Calculated properties

Compound, System, Theory, Remark, Result
bare Si(100) slab with p(2×2) dimer buckling, "surface Si atom (bonded to 3 Si, and to N of the adsorbate; 0.3 Å below the adsorbate-free surface's top heavy atom) beside intact adsorbed SiH2(NHtBu)2, coverage 0.42 per nm²", r2SCAN ΔSCF on r2SCAN+rVV10 geometries, "its lab check passed, but had no case like this; at best metastable, as a reacted form is lower", "core-level Si 2p3/2 binding energy (from the vacuum level of the adsorbate-free surface, calibrated to one measured line) 105.00 eV; core-level Si 2p3/2 binding-energy shift (relative to the substrate's own line) 0.75 eV; initial-state part of the Si 2p3/2 shift (relative to the substrate's own line) 0.66 eV; final-state (screening) part of the Si 2p3/2 shift (relative to the substrate's own line) 0.09 eV"
pristine Si0.5Ge0.5(100) with buckled dimers in a p(2×2) arrangement, "surface Si atom (bonded to 3 Ge, and to C of the adsorbate; 0.4 Å below the adsorbate-free surface's top heavy atom) beside reacted GaEt3 (split into C4H10Ga (on Ge) and C2H5 (on Si)), coverage 0.82 per nm²", HSE06 ΔSCF on r2SCAN+rVV10 geometries, "its lab check passed, but had no case like this; one random arrangement of the alloy; other products may be lower", "core-level Si 2p3/2 binding energy (from the vacuum level of the adsorbate-free surface, calibrated to one measured line) 104.26 eV; core-level Si 2p3/2 binding-energy shift (relative to the substrate's own line) 0.04 eV"